First-principles data

rev-vdW-DF2 gives the band of the Si-Cl stretch of Cl bonded to Hf and Si (mixed with the symmetric Si-Cl stretch of Cl bonded to Si; skeletal bend at Si bonded to three Cl and O; one mode per cell) at the reacting site after the step SiCl4 → SiCl3* + Cl* on clean monoclinic HfO$_2$(-111) surface (in-plane cell area of 1.3 nm²) (remark: such values missed their lab check in r2SCAN+rVV10; the product may have lower forms) a vibrational frequency in the harmonic approximation of 466 1/cm.
DFT (PBEsol) gives the band of the Si-O stretch of O bonded to La and Si (the higher in wavenumber of 2 such; one mode per cell) at the reacting site before the step La-O-H* + HfCl4 → La-O-HfCl3* + HCl (earlier: LaCp3 binds at O-H and loses Cp as CpH, then H2O replaces the grafted group's Cp with OH, releasing CpH (twice)) on hydroxylated (101) face of α-cristobalite SiO$_2$ with 4.9 OH nm⁻² present as single silanols (in-plane cell area of 1.6 nm²) (remark: such values missed their lab check in r2SCAN+rVV10; other bonds also changed, which the equation doesn't show) a vibrational frequency in the harmonic approximation of 1061 1/cm.
DFT (PBEsol) predicts that the band of the C-C stretch of CH bonded to two C and Ru (the 3rd highest in wavenumber of 4 such; one mode per cell) at the reacting site after the step RuCp2 → C10H9Ru* + H* (RuCp2 dissociates at a C-H bond of a ring) on adsorbate-free Ru(0001) (in-plane cell area of 1.0 nm²) (remark: such values missed their lab check in r2SCAN+rVV10; the product may have lower forms) has a vibrational frequency in the harmonic approximation of 1111 1/cm.
r²SCAN+rVV10 gives the band of the bend of OH bonded to Al and Hf (the lower in wavenumber of 2 such; one mode per cell) at the reacting site after the step O-H* + HfCl4 → O-HfCl3* + HCl on hydroxylated (1-102) face of α-Al$_2$O$_3$ with 4.1 singly coordinated and 4.1 multiply coordinated OH groups per nm² (in-plane cell area of 1.2 nm²) (remark: such values missed their lab check in r2SCAN+rVV10; the product may have lower forms) a vibrational frequency in the harmonic approximation of 853 1/cm.
r²SCAN+rVV10 gives a gain peak (mostly the O-H stretch of weakly hydrogen-bonded OH bonded to Ga and In) in the infrared difference spectrum (after less before, reacting groups only, field normal to the surface, 20 cm-1 line width) of the step O-H* + Si2Cl6 → O-Si(SiCl3)Cl2* + HCl (SiCl3 = trichlorosilyl) on OH-terminated amorphous InGaZnO$_4$ (6.9 OH nm⁻²) (in-plane cell area of 1.2 nm²) (remark: such values missed their lab check in r2SCAN+rVV10; one small patch, and a learned potential made the glass; the product may have lower forms) a vibrational frequency in the harmonic approximation of 3711 1/cm.
r²SCAN+rVV10 gives the band of the antisymmetric Hf-O stretch of O bonded to C and Hf (mixed with the O-C stretch of CH3 bonded to O; one mode per cell) at the reacting site after the step Si-H* + Hf(OMe)4 → Si-Hf(OMe)3* + MeOH on H-terminated Si(100)-(2×1) (one H per dimer atom) (in-plane cell area of 1.2 nm²) (remark: the product may have lower forms) a vibrational frequency in the harmonic approximation of 506 1/cm and an ω$_{harm}$ (D in place of H) of 479 1/cm.
rev-vdW-DF2 gives the band of the rock of CH3 bonded to Si (mixed with the bend of NH bonded to two Si; the 3rd highest in wavenumber of 3 such; one mode per cell) at the reacting site after the step N-H* + SiMe3Cl → N-SiMe3* + HCl on β-Si$_3$N$_4$(0001) with surface densities of 6.0 nm⁻² for NH$_2$ and 6.0 nm⁻² for NH (in-plane cell area of 1.5 nm²) (remark: such values missed their lab check in r2SCAN+rVV10; the product may have lower forms; less sure, as it couples to atoms that were held) a vibrational frequency in the harmonic approximation of 662 1/cm.
r²SCAN+rVV10 gives the band of the bend of CH bonded to two C and two Mo (mixed with the bend of CH bonded to two C and Mo; skeletal bend at CH bonded to two C and two Mo; the highest in wavenumber of 3 such; one mode per cell) at the reacting site after the step aniline → NHPh* + H* (aniline dissociates at a bond to H) on adsorbate-free Mo(110) (in-plane cell area of 1.1 nm²) (remark: such values missed their lab check in r2SCAN+rVV10; the product may have lower forms) a vibrational frequency in the harmonic approximation of 996 1/cm.